Simulation summary

With DD-PBE0, we obtain for the self-trapped-hole peroxide state (q = +2) in low-density amorphous InGaZnO4 (ρ = 4.75 g/cm³) (localized within a few Å of a VBM O site, initially with d(O–Zn) = 2.00, 2.07, 2.18 Å and d(O–In) = 2.20 Å) (remark: a learned potential made the glass; not checked against measurements, and a related check on crystals missed; one site in one model) a (0/2+) CTL below the CBM of 2.70 eV and a (0/2+) CTL above the VBM of 1.44 eV.